DFT results

compound, space group, theory, result, measured
Hg3Bi2P4, Pm, r2SCAN+rVV10, mass per unit volume 8.53 g cm⁻³; energy above the convex hull of competing phases 23 meV per atom; atomization energy per atom 2.37 eV per atom; density of states at the Fermi level 0.21 per eV per atom, -
NaCa6Mn7Te14, P-3, DFT-r2SCAN, mass per unit volume 5.09 g cm⁻³; energy above the convex hull of competing phases 96 meV per atom; atomization energy per atom 3.52 eV per atom; density of states at the Fermi level 0.20 per eV per atom, -
Mn6PtSi, P-6m2, DFT-r2SCAN, mass per unit volume 8.01 g cm⁻³; energy above the convex hull of competing phases 90 meV per atom; atomization energy per atom 4.01 eV per atom; density of states at the Fermi level 0.57 per eV per atom, -
Cu3WO6, Pa-3, r2SCAN+U, mass per unit volume 6.68 g cm⁻³; energy above the convex hull of competing phases 35 meV per atom, density = 6620 kg/m³